Crystal	Space group	Case	Theory	Remark	Result
α-KrF2	-	at p = 1 GPa	HSE06+D3	-	volume change -8.267 %
hexagonal ZrIrPb	P-62m	-	PET-MAD-S 1.6 (machine-learned potential)	-	elastic stiffness constant C44 66.89 GPa; Poisson's ratio (Voigt–Reuss–Hill average) 0.420; vL (polycrystal) 3.672 km/s; transverse sound velocity vt of the polycrystalline aggregate 1.361 km/s; elastic-constant Debye temperature TD 169.1 K
CuInSnSe4	Imma	-	MACE-MPA-0 (machine-learned potential)	-	B0 53 GPa
trigonal GaAlN2	P3m1	P3m1 ordering, 50% unlike pairs	r2SCAN meta-GGA	-	energy relative to the P3m1 ordering with 25% unlike pairs 0.852 meV atom⁻¹
trigonal BaCa2CuSi2O8	P-3m1	-	revTPSS	-	total magnetic moment per atom 0.07 μ_B/atom
monoclinic Zr4Pt4SiGe3	Pm	-	HSE06 hybrid DFT	-	D(E) averaged from about 0.4 eV below to about 0.4 eV above EF 0.140 states/eV per atom
monoclinic Cd6SnS3Se4	Cm	-	HSE06 hybrid DFT	doubtful	calculated minimum direct band gap 1.524 eV
tetragonal Pt2CoRu5Al8	I4/mmm	biaxially strained by -2% in the (100) plane	CHGNet 0.3.0 (machine-learned potential)	-	mean atomic volume 13.4 Å³/atom